Calculated properties

PET-OMat-S (machine-learned potential) run on intermetallic MnRhPt6 in I4/mmm, neutral vacancy on the Pt sublattice (site 1 of 2), pure-element reservoirs, 32-atom supercell finished: defect formation energy = 1.29 eV
BEEF-vdW run on intermetallic RhPd3 in Pm-3m, neutral vacancy on the Rh sublattice, 32-atom cell, Rh-rich growth conditions finished: defect formation energy = 0.96 eV
r2SCAN+D3(BJ)-ATM run on ZrWN (zirconium tungsten nitride) in P4/nmm, neutral N interstitial, pure-element reservoirs, 24-atom supercell finished: defect formation energy = -3.30 eV
r2SCAN+rVV10 run on La3MnGaS7 in P63, neutral O interstitial, 24-atom cell, from the pure elements (remark: not the ground state) finished: defect formation energy = -0.71 eV